Calculated properties

Crystal, System, Theory, Remark, Result
amorphous SiO2 of low density, one CO2 molecule, PBE0-D3(BJ) on r2SCAN+rVV10 geometries, not checked against measurements; the glass is a bond-switching model, "solution energy at the lowest site (from the free gas, negative if bound, median over 5 cells) -0.40 eV"
hydrogenated amorphous silicon carbon nitride (SiCN:H) with 39 at.% H (model composition Si36N22C28H54), one triplet O2 molecule, r2SCAN+rVV10, not checked against measurements; the glass is a bond-switching model; the search can miss sites where the gas takes an electron or reacts, "solution energy at the lowest site (from the free gas, negative if bound, median over 5 cells) -0.26 eV; solution energy at the lowest site with zero-point energy (from the free gas, negative if bound, median over 5 cells) -0.24 eV"
p-OSG (SiCOH) with 2 CH3 per 3 Si (cell composition Si27C18O45H54), one Cl2 molecule, r2SCAN+rVV10, "not checked against measurements; the glass is a bond-switching model; for the intact gas, which may also react with the glass", "solution energy at the lowest site (from the free gas, negative if bound, median over 5 cells) -0.46 eV; solution energy at the lowest site with zero-point energy (from the free gas, negative if bound, median over 5 cells) -0.44 eV"
BPSG dielectric containing three boron and two phosphorus atoms per 14 silicon atoms (represented by Si28B6P4O75), one CO2 molecule, r2SCAN+rVV10, not checked against measurements; the glass is a bond-switching model, "solution energy at the lowest site (from the free gas, negative if bound, median over 5 cells) -0.48 eV; solution energy at the lowest site with zero-point energy (from the free gas, negative if bound, median over 5 cells) -0.46 eV"